Calculated properties

HSE06 on r²SCAN geometries run on amorphous InGaZnO4 (cooled at 270 K/ps), Zn atom (neighbours O at 1.86, 1.87 and 1.89 Å; nearest metal Ga at 2.75 Å; 2.62 Å from the defect) at an O vacancy (charge +2; the missing O was bonded to 1 In and 2 Zn; nearest metals Zn at 2.6 Å, Zn at 2.7 Å, In at 3.1 Å, Zn at 3.5 Å and Ga at 3.6 Å) (remark: such values missed their lab check; a learned potential made the glass; includes a lasting rearrangement of the glass) finished: quadrupole coupling C_Q of ⁶⁷Zn = 50.6 MHz, field-gradient asymmetry η = 0.40